First-principles data

0.25 ML O(fcc)/Ir(111)-(2×2), F atom (in C2F3O2; bonded to C; one of 3 alike) of reacted CF3COOH (split into C2F3O2 (on Ir) and H (on O)), coverage 0.98 per nm² by r²SCAN ΔSCF on r²SCAN+rVV10 geometries (remark: its lab check passed, but had no case like this; other products may be lower) -> F 1s core-level binding energy relative to EF (calibrated against one experimental peak) 687.56 eV